Calculated properties

crystal, system, functional, remark, preferred charge state for a Fermi level at the valence band top of amorphous InGaZn4O7 [e], charge state of lowest formation energy at the conduction band minimum of amorphous InGaZn4O7 [e]
interstitial O near the a-Al2O3/a-InGaZn4O7 interface, "0.3 Å into the amorphous Al2O3 from interface 2, bonded to 1 Al + 1 O at charge 0, bonded to 2 Al + 1 Ga at charge -2", hybrid DFT (HSE06), one site in one model; shallow levels aren't counted, 0.00, -2
N on O's site near the interface of amorphous HfO2 on amorphous InGaZn4O7, 2.7 Å into the amorphous InGaZn4O7 from interface 1, TASK, one site in one model; shallow levels aren't counted; includes a wider rearrangement of the stack, 3, -1